Simulation summary

Sr₂Mg₃CdSb₂Bi₂ [Cm] was studied in r²SCAN (remark: doubtful), where its conduction-band effective mass equals 0.23 m0.
The C_N⁰ defect in Mo₃ZrC₂N₂ [C2/m] (32-atom cell, chemical potentials of the pure elements) was studied in r²SCAN+rVV10 (remark: doubtful: it includes the strain energy of another functional's geometry), where its E_f equals 1.89 eV.
The Te_Ti⁰ defect (9-fold site) in titanium telluride (Ti₃Te₂) [I4/mmm] (45-atom simulation cell) was studied in r²SCAN+D3(BJ), where its DOS within ~0.4 eV of E_F equals 0.703 states/eV per atom.
Within HSE, the (100) surface of In8Sn3 [C2/m] (5.1 Å film) (remark: doubtful: it includes the strain energy of another functional's geometry) is found to have a surface energy of 0.38 J/m².
Within GGA-PBEsol, Ta substituting for Zn in ZnSnSb2 [I-42d] (1 in 8) (remark: doubtful: the moment doesn't fit the electron count, so bands are partly filled on this k-mesh) is found to have a computed ε(lowest unoccupied) − ε(highest occupied) of 0.000 eV.
Within GGA-PBEsol, cobalt gallium boride (Co₅GaB₂) [Immm] is found to have an incompressibility of 239 GPa.
The (11-20) surface plane of Sc-Al compound ScAl₂ [P6/mmm] (film thickness 11.1 Å) was studied in LDA, where its WF equals 4.12 eV.
Within HISS, the (110) surface of BaSr3S4 [P4/mmm] (6.1 Å film) (remark: doubtful: it includes the strain energy of another functional's geometry) is found to have a surface energy of 0.38 J/m².
The (10-10) surface plane of Sr-Ir-Zn compound SrIrZn₂ [R-3m] (film thickness 9.9 Å) was studied in GGA-PBEsol, where its WF equals 3.55 eV.
Within LDA, the V_Zn⁰ defect in calcium silver zinc phosphide (Ca₃Ag₂Zn₂P₄) [P-3m1] (33-atom cell, chemical potentials of the pure elements) (remark: doubtful: it includes the strain energy of another functional's geometry) is found to have an E_f of 1.63 eV.
The Hf_Nb⁰ defect in Nb₂Hf₂CN₃ [P4/mmm] (32-atom simulation cell) was studied in GGA-PBEsol, where its DOS within ~0.4 eV of E_F equals 0.376 states/eV per atom.
The V_In⁰ defect (next to 12 Cu, 3 Hf and 1 In) in Hf-Cu-In compound HfCu₈In₃ [P1] (36-atom cell, chemical potentials of the pure elements) was studied in r²SCAN+SOC (remark: doubtful: it includes the strain energy of another functional's geometry), where its E_f equals 1.33 eV.
tantalum tungsten boride (TaW₂B₄) [Immm] was studied in SevenNet-l3i5 (machine-learned potential), where its formation energy from the elements equals -0.50 eV per atom.
Within AM05, the Co-Ga-Al-In compound Co₃GaAl₂In [C2/m] is found to have a total magnetic moment per atom of 0.12 μB per atom.
The (010) surface of Mg2Zn2Se3Te [Cm] (4.2 Å film) was studied in HSE, where its electron affinity χ equals 2.93 eV.
rubidium titanium chloride (Rb₃TiCl₆) [R-3] was studied in PET-OMat-S (machine-learned potential), where its formation energy from the elements equals -2.00 eV per atom.
The Se_C defect in AgNCO [P2₁/m] (1/8 substitution) was studied in r²SCAN+rVV10, where its energy of substitution equals 2.63 eV.
Within r²SCAN+D3(BJ)-ATM+SOC, niobium bismuth sulfide (Nb₉Bi₂S₁₆) [Cm] (near configuration) is found to have a DOS within ~0.4 eV of E_F of 0.461 states/eV per atom.
the Pt-Co-Ni-Cu compound Pt₂CoNi₃Cu₆ [Cm] was studied in r²SCAN, where its mean separation ⟨d⟩ between nickel and its 12 closest neighbors equals 2.556 Å and its mean separation ⟨d⟩ between cobalt and its 12 closest neighbors equals 2.560 Å.
The (010) surface plane of gold silver antimonide (Au₂Ag₆Sb) [Immm] (film thickness 4.3 Å) was studied in r²SCAN, where its mean NN distance equals 2.824 Å, its geometric slab thickness excluding atomic radii equals 2.819 Å and its minimum nearest-neighbour distance equals 2.770 Å.
Within r²SCAN, the V_S⁰ defect (next to 1 Sn and 2 Zr) in Sn₃Zr₂S₃Se₇ [Cm] (30-atom cell, chemical potentials of the pure elements) (remark: doubtful: it includes the strain energy of another functional's geometry) is found to have an E_f of 2.31 eV.
The Hg_Al defect in barium calcium aluminum arsenide (Ba₂CaAl₂As₄) [P-1] (1/8 substitution) was studied in GGA-PBEsol, where its computed ε(lowest unoccupied) − ε(highest occupied) equals 0.000 eV.
Within AM05, the Oᵢ⁰ defect in magnesium rhodium tin germanide (Mg₂Rh₄SnGe) [P4/mmm] (32-atom simulation cell) is found to have a DOS within ~0.4 eV of E_F of 0.343 states/eV per atom.
Within r²SCAN, AuK₂I₃Br₂ [P-1] is found to have a formation energy from the elements of -1.11 eV per atom.